DFT results

Formula	Symmetry	Functional	Result
Ca₃C₃Cl₂	Cmcm	r²SCAN	total magnetic moment per atom 0.00 μ_B/atom
K2Ge(OH)6	R-3	r²SCAN	D_calc 2.89 g/cm³; energy above the lowest-energy combination of other phases -19 meV per atom; energy of cohesion 3.89 eV atom⁻¹